{"compound": "unsupported (110) slab of rutile TiO₂ (space group P42/mnm) containing 6 cation layers", "system": "bare 2×1 supercell of 38 Å² with 1 Ba substituting for Ti and 1 O vacancy, dopants in cation layer 2 from the surface", "method": "PBEsol on r2SCAN+rVV10 geometries", "remark": "not checked against measurements", "solution energy (taking up rock-salt BaO and giving off rutile TiO2) [eV per Ba]": 0.068, "ΔE_vac(doped) − ΔE_vac(undoped) with ΔE_vac taken as dopant-side face minus far face [eV]": 0.29}